Calculated properties

crystal	space group	system	theory	remark	result
ordered FeSe$_{0.25}$Te$_{0.75}$	Fmm2	-	PBE	-	density of states within about 0.4 eV of the Fermi level 0.707 states/eV per atom; spin polarisation near the Fermi level 10.43 %; largest spin moment on one atom 1.913 μB
NiK$_2$O$_2$	I4/mmm	-	HSE06	-	magnetic moment 0.4 μB/atom
B20 cobalt monosilicide	-	arsenic-for-silicon substitution (AsSi), sublattice concentration 1/16	PBE	-	substitution energy 1.5 eV
MoTaSe$_4$	Cm	two-dimensional crystal, N = 5 layers	rVV10	doubtful	cleavage energy 0.5 J/m2